PBEsol predicts that AuAg (space group P4/nmm, tetragonal) (lattice fixed to that of AgIn) has a mean distance d_avg of the 12 nearest atoms from the Au site of 3.034 Å.
r²SCAN gives Au3Ti2 (space group C2/m, monoclinic) a mean distance d_avg of the 12 nearest atoms from the Au site of 2.884 Å.
PBEsol gives AlAu3 (space group Imm2, orthorhombic) (remark: doubtful) a mean distance d_avg of the 12 nearest atoms from the Au site of 2.896 Å.